Simulation summary

| formula | space group | theory | electrons per atom (filled shells, W 5d) | band centre from the Fermi level (filled shells, W 5d) [eV] | electrons per atom (filled shells, Al 3p) | band centre from the Fermi level (filled shells, Al 3p) [eV] | electrons per atom (filled shells, Ge 4s) | band centre from the Fermi level (filled shells, Ge 4s) [eV] |
|---|---|---|---|---|---|---|---|---|
| WAlGe | P3212 | DFT-r2SCAN | 5.3 | -2.63 | 2.1 | -4.64 | 1.2 | -9.28 |